At the PBEsol level, Mg6MnAs2 in P-62m (-0.75% uniaxial strain along [0001]) shows a net moment of 0.40 μB per atom.

At the PBEsol level, Cr1 In1 O2 in C2/m (+1.5% biaxial strain in (010), no Poisson relaxation) shows a net moment of 0.00 μB per atom.

According to SCAN+rVV10, SrOsF6 in R-3m (on the lattice of BaOsF6) has a net moment of 0.25 μB per atom.

At the PBEsol+SOC level, Co2 Cr1 N1 Pd1 in P4/mmm shows a net moment of 0.95 μB per atom.